Computed values

Calculations on a (10-10) film of Hf (about 11 Å thick, with Zr for the outermost Hf) with r2SCAN+rVV10 yield a work function Φ of 3.78 eV. With LDA, we obtain for Zn incorporated on the Ga sublattice in Al2 Ga1 In1 O6 (R3, #146) (1 in 4) (remark: doubtful: it includes the strain energy of another functional's geometry) an energy of substitution of 2.92 eV. Calculations on a C atom occupying a N lattice site (site 5 of 6) in ordered Sc$_{0.5}$In$_{0.5}$N (Pmm2) (16.7% C) with PBEsol (remark: doubtful) yield a total spin moment m$_{s}$ of the cell of 0.158 μ_B and a maximum spin magnetic moment on a single atom of 0.036 μ_B. Calculations on Zn$_{6}$Eu$_{3}$AsP$_{5}$ (P31m) with MACE-MPA-0 (machine-learned potential) yield an isotropic aggregate V$_{S}$ of 2.453 km/s and a Debye temperature from elastic constants of 298.4 K. With r2SCAN, we obtain for the (010) facet of barium phosphide Ba$_{3}$P$_{4}$ (Fdd2) (18.3 Å film) a surface energy γ of 0.52 J/m2. Calculations on neutral interstitial Zn in body-centered tetragonal zinc monoxide (under +3% of biaxial strain in the (001) plane, 32-atom cell, O-rich) with PBEsol yield a defect formation energy of 5.01 eV. With PW91, we obtain for a neutral Y vacancy in YSi2 (P6/mmm) (24-atom cell) a density of states N(E) averaged over approximately E$_{F}$ ± 0.4 eV of 0.516 states/eV per atom. With rigid-ion Morse (force field), we obtain for the barium strontium zirconium oxide BaSrZr$_{2}$O$_{6}$ (Pmn2$_{1}$) an ω$_{max}$(Γ) of the simulation cell of 943.1 1/cm. Calculations on L10 NiFe(110) surface (8.7 Å film) with r2SCAN yield a net magnetization of 1.80 μB per atom. Calculations on LuPtSn (P-62m) with PBE yield a ΔE$_{f}$ of -1.03 eV per atom. With PBE, we obtain for the magnesium zinc scandium selenide MgZnSc$_{4}$Se$_{8}$ (F$\bar{4}$3m) (remark: doubtful: it includes the strain energy of another functional's geometry) a mixing energy relative to MgSc$_{2}$Se$_{4}$ and ZnSc$_{2}$Se$_{4}$ in the I41/amd structure of 1.366 meV per atom. Calculations on a neutral Mo-on-W antisite (site 2 of 2) in niobium tungsten molybdenum sulfide NbW$_{2}$MoS$_{8}$ (Pmm2) (24-atom cell, from the pure elements) with r2SCAN+rVV10 (remark: doubtful: it includes the strain energy of another functional's geometry) yield a defect formation energy of -0.26 eV.